Simulation summary

| compound | symmetry | case | theory | result |
|---|---|---|---|---|
| InLaAgSr | P4mm, no. 99 | - | PBEsol | minimum optical phonon frequency ω_min at the Γ point (imaginary modes negative) 73.37 cm-1 |
| α-quartz SiO₂ | - | sheared by +6.75% between the [11̄00] and [0001] axes | PET-OMAD-S (machine-learned potential) | minimum optical phonon frequency ω_min at the Γ point (imaginary modes negative) 111.1 cm-1 |
| Ba₂CN₂O | R3̄m, no. 166 | - | MACE-MPA-0 (machine-learned potential) | minimum optical phonon frequency ω_min at the Γ point (imaginary modes negative) 54.36 cm-1 |
| 1T-TaS₂ | - | - | HSE06+D3(BJ) | minimum optical phonon frequency ω_min at the Γ point (imaginary modes negative) 241.7 cm-1 |
| Zr2GaSi2 | C2/c | - | PBEsol | minimum optical phonon frequency ω_min at the Γ point (imaginary modes negative) 103.6 cm-1; dimensionless electron–phonon coupling λ_el-ph 0.518; mean free path l_e of conduction electrons at 300 K 4.458 nm |
| AlInMgO₄ | R3m, no. 160 | under uniaxial strain of +3% in the [0001] direction | r2SCAN | minimum optical phonon frequency ω_min at the Γ point (imaginary modes negative) 121.6 cm-1; mean phonon thermal conductivity κ_ph at a temperature of 300 K 26.34 W/m-K; κ_L (⊥ c, 300 K) 30.77 W/m-K; c-axis κ_lat at 300 K 17.50 W/m-K; orientation-averaged phonon thermal conductivity at 300 K for isotopically pure material 26.54 W/m-K |
| ScTiZr6Cu4 | I4mm | -2.4% biaxial strain in the (001) plane | r2SCAN | minimum optical phonon frequency ω_min at the Γ point (imaginary modes negative) 72.69 cm-1 |
| CsH₂N | Cm, no. 8 | (100) biaxial strain, ε = -1% | vdW-DF2 | minimum optical phonon frequency ω_min at the Γ point (imaginary modes negative) 51.72 cm-1 |